At the transition-state theory on rev-vdW-DF2//r2SCAN+rVV10 level, the reaction AsH3(g) → AsH2* + H* (dissociative adsorption) at the two atoms of one dimer (bare Si and bare Si) on clean 2×1-reconstructed Si(001) surface with one Ge atom at the nearest like surface site to which the reaction site is not bonded (surface cell area 2.36 nm²) (remark: r2SCAN+rVV10 missed its lab check on barriers) shows a common logarithm of the rate constant in s⁻¹ for the adsorbed reactant to cross the barrier at 800 °C of 10.4 and a common logarithm of the rate constant in s⁻¹ for the adsorbed reactant to cross the barrier at 1000 °C of 10.7.
At the optB88-vdW//rev-vdW-DF2 level, CH<sub>3</sub>N(C)CH<sub>2</sub>CNCH<sub>2</sub> on the (111) surface of nickel (remark: the same calculation in rev-vdW-DF2 missed its lab check) shows a ΔE<sub>form</sub> with CH<sub>4</sub>, NH<sub>3</sub> and H<sub>2</sub> gases as the energy reference of 5.95 eV.
At the HSE06 ΔSCF level, an O atom (bonded to 2 Si at 1.62 Å with an angle of 147°; 2.5 Å into the amorphous SiO2 from the Si0.75Ge0.25/SiO2 interface at the channel's upper face) in a stack of HfO<sub>2</sub>/SiO<sub>2</sub> on strained Si<sub>0.75</sub>Ge<sub>0.25</sub>(001) with the in-plane lattice constant of Si (remark: atoms' shifts narrowly missed their lab check; one small model of the interface; the alloy is an ordered stand-in) shows an O 1s photoelectron peak shift in binding energy, zeroed at the mean line within the amorphous SiO<sub>2</sub> film on the channel's upper side of 0.00 eV.
According to r²SCAN, vanadium (V, which isn't a vacancy) on Si's site in diamond cubic Si [Fd-3m] (in its lowest form at each charge) has a relaxation volume in charge state -1 with the Fermi level at the valence band maximum of 5.7 Å³, a relaxation volume (charge state -1, electron reservoir at the CBM) of 8.5 Å³, a strain derivative of the defect formation energy, dE_f/dε, for biaxial tension in the (001) plane, q = -1, E<sub>F</sub> at the VBM of -44 meV/% and a strain derivative of the defect formation energy under uniaxial tension along [110], charge state -1, Fermi level at the VBM of -20 meV/%.
At the r2SCAN ΔSCF on r2SCAN+rVV10 geometries level, a C atom (in C3H8Si; bonded to 2 H and Si, and to Si of the surface) of reacted SiMe3Cl (split into C3H8Si (on N and Si), H (on N) and Cl (on Si)) on bare (0001)-oriented β-Si<sub>3</sub>N<sub>4</sub> surface (areal coverage of 0.67 per square nanometer) (remark: not checked against measurements; the surface is metastable, as it has a lower form; other products may be lower) shows a C 1s core-electron binding energy shift (ΔCEBE) from the C site with 3 H and one Si as bonded neighbours in an isolated SiMe3Cl molecule of -1.33 eV, an initial-state part of the C 1s shift (relative to C bonded to 3 H and Si in gaseous SiMe3Cl) of 0.30 eV and a final-state (screening) part of the C 1s shift (relative to C bonded to 3 H and Si in gaseous SiMe3Cl) of -1.63 eV.
At the PBE0-D3(BJ)//ωB97X-D3(BJ) level, the gas-phase dissociative ionization e⁻ + SiMe2F(NHSiMe3) → SiMe2(NHSiMe3)⁺ + F + 2 e⁻ (remark: not checked against measurements) shows an E<sub>th</sub> (thermochemical, 0 K) of 12.13 eV.
At the harmonic transition-state theory on RPBE//rev-vdW-DF2 level, the reaction Ir(CH2CHCHCH2)(Cp)* + O* → Ir(CH2CHCHCH2)* + cyclo[CH(O)CHCHCHCH]* on Ir(111) (remark: the path may rise further; only an estimate, as no saddle converged) shows a base-10 logarithm of the per-site forward rate constant in s⁻¹ at 200 °C and unit coverages of -1.7, a base-10 logarithm of the per-site forward rate constant in s⁻¹ at 300 °C and unit coverages of 0.8, a base-10 logarithm of the per-site forward rate constant in s⁻¹ at 400 °C and unit coverages of 2.6 and a log10 of the reverse rate coefficient in s⁻¹ per surface site at 300 °C, for unit coverages of the reacting species of -14.4.
At the RPBE on PBEsol geometries level, Y_Ru at an edge ⟨a⟩ dislocation with a prismatic glide plane in hexagonal ruthenium metal (Ru) [P6<sub>3</sub>/mmc] (dislocation with 1/3⟨11-20⟩ Burgers vector on the (1-100) slip plane, line sense along [0001], supercell length 8.5 Å per defect along the line) (remark: the same calculation in r2SCAN missed its lab check in other metals) shows a binding energy to the dislocation (positive = attractive) of 3.39 eV.
At the rev-vdW-DF2//r2SCAN+rVV10 level, the removal of one surface atom as Cu(g) on initially bare Cu(110), after adsorbing 11.2 Cl per nm² (0.72 nm² cell) (remark: not checked against measurements; a rebuilt layer, which a real surface needn't reach; an upper bound) shows an energy of removal at the most favourable site found, using surface ligands where any are needed of 3.84 eV.
At the r2SCAN-D4//PBE0-D3(BJ) level, the gas-phase reaction YCp3(OH2) → YCp3 + H2O (remark: not checked against measurements) shows a bond dissociation enthalpy (BDE) at 298 K of 53.9 kJ mol⁻¹.
At the transition-state theory with Eckart tunneling on ωB97M-V//ωB97X-D3(BJ) level, the gas-phase protolysis ZrCl4 + CH3OH → Zr(CH3O)Cl3 + HCl (remark: this method missed its lab check on rates) shows a log10 P<sub>rxn</sub> (per collision, T = 100 °C, high-pressure limit) of -4.7, a log10 P<sub>rxn</sub> (per collision, T = 200 °C, high-pressure limit) of -4.6, a log10 P<sub>rxn</sub> (per collision, T = 300 °C, high-pressure limit) of -4.6 and a log10 P<sub>rxn</sub> (per collision, T = 400 °C, high-pressure limit) of -4.6.
According to PBEsol ΔSCF on r2SCAN geometries, the gallium self-interstitial in wurtzite gallium(III) nitride [P6<sub>3</sub>mc] (charge +3, atom: N with 5 Ga at 1.95 to 2.14 Å, 1.9 Å from the defect) (remark: such values missed their lab check) has a N 1s binding energy shift with respect to the pristine bulk of 1.69 eV.